Calculated properties

r²SCAN run on Sn solute at the Σ11 (113)/[1-10] symmetrical tilt grain boundary of bcc Mo, substituting for Mo 1.3 Å from the boundary plane, one solute atom per 0.99 nm² (remark: this method missed its lab check) finished: E_seg relative to a substitutional site in bulk Mo (negative if bound) = -0.44 eV